DFT results

α-cristobalite SiO$_{2}$(101) surface with 4.9 Si-H groups per nm², reaction Si-H* + SiMe3(NMe2) → Si-SiMe3* + HNMe2 (SiMe3(NMe2) = (dimethylamino)trimethylsilane), 1.63 nm² periodic slab, gas held at 10 Pa by transition-state theory on rev-vdW-DF2//r²SCAN+rVV10 (remark: this method missed its lab check on sticking probabilities; with estimated vibrations) -> base-10 logarithm of the unimolecular rate constant from the adsorbed state in s⁻¹ at 250 °C -7.5
amorphous Si3N4 with 4.3 NH2 and 4.3 NH per nm², reaction Mo(CO)6 → Mo(CO)5* + CO at a full inhibitor layer of 1,2,4-triazole (bound by triazole + NH2* → C2H2N3* + NH3; 3.4 per nm²), 1.16 nm² cell, gas at 10 Pa by transition-state theory on optB88-vdW//r²SCAN+rVV10 (remark: not checked against measurements; its edge-sharing tetrahedra may be unusually reactive; one patch of a glass that a learned potential made; the slab has a lower form; with estimated vibrations) -> base-10 logarithm of the unimolecular rate constant from the adsorbed state in s⁻¹ at 250 °C -4.4
OH-terminated amorphous HfO$_{2}$ (6.7 OH nm⁻²), reaction HfCp(NMe2)3 → HfCp(NMe2)3* (between the inhibitors; HfCp(NMe2)3 = (cyclopentadienyl)tris(dimethylamido)hafnium) at a full inhibitor layer of 1,3-dimethylimidazol-2-ylidene (bound by IMe + H* → C5H9N2*; 0.8 per nm²), 1.19 nm² periodic slab, gas held at 10 Pa by transition-state theory on ωB97M-V//r²SCAN+rVV10 (remark: not checked against measurements; from a constrained structure, not a true saddle; one patch of a glass that a learned potential made; the top may be a constrained point on the way into the layer; with estimated vibrations) -> base-10 logarithm of the unimolecular rate constant from the adsorbed state in s⁻¹ at 250 °C 9.1
Ru (0001), bare, reaction RuO4 → RuO4* (between the inhibitors) at a full inhibitor layer of ethanethiol (bound by EtSH → C2H5S* + ½ H2; 6.3 per nm²), 1.57 nm² periodic slab, gas held at 10 Pa by transition-state theory on rev-vdW-DF2//r²SCAN+rVV10 (remark: not checked against measurements; each molecule is taken to wait as the bound ion; from a constrained structure, not a true saddle; the adsorbed precursor is ionized, so this holds only at about one per cell; the inhibitors move aside, over an unknown barrier; the top may be a constrained point on the way into the layer; with estimated vibrations) -> base-10 logarithm of the unimolecular rate constant from the adsorbed state in s⁻¹ at 250 °C 1.6